Simulation summary

Within RPBE//rev-vdW-DF2, the reaction SiHI3* → SiHI2* + I* on Mo(321) (remark: it probably has a faster way to split; no saddle, as the path falls straight to the products; a reactant or product has no intact minimum; further bonds break past the saddle) is found to have a highest energy on the proposed pathway, relative to the vapour-phase reactant of -3.32 eV.